Calculated properties

According to rev-vdW-DF2, the elementary step SiH3CH3* → CH3* + SiH3* on CoSi(100) (Co/Si termination) precovered with 1.3 N,N'-diisopropylacetamidinate per nm² (1.56 nm² cell, iPr-amd: N,N'-diisopropylacetamidinate) (remark: the barrier may be too high, as the path starts above the reactants' lowest state) has a d_TS(C-Si), breaking bond of 2.82 Å, an absolute value of the transition-state imaginary frequency, frozen slab of 105 1/cm, a net Bader charge of the adsorbate at the transition state of -0.51 e and a zero-point energy contribution to the forward activation barrier of -0.05 eV. At the rev-vdW-DF2 level, the reaction SiCH3* → CH3* + Si* on Pt(111) shows a d_TS(C-Si), breaking bond of 2.19 Å, an absolute value of the transition-state imaginary frequency, frozen slab of 268 1/cm, a net Bader charge of the adsorbate at the transition state of 1.17 e and a zero-point energy contribution to the forward activation barrier of -0.05 eV.